Computed values

Task: estimate the HSE06 on r2SCAN geometries result for an O atom (bonded to 2 In and 1 Zn; 3.39 Å from the defect) at interstitial H (charge -1; as H on metal; nearest metals In at 1.8 Å, In at 1.9 Å, Zn at 2.8 Å, Zn at 3.0 Å and Zn at 3.3 Å) in InGaZnO₄ in a low-density amorphous state at 5.24 g/cm³ (remark: such values missed their lab check; a learned potential made the glass; usually not the lowest form at this charge; includes a lasting rearrangement of the glass).
Answer: ¹⁷O C_Q 5.26 MHz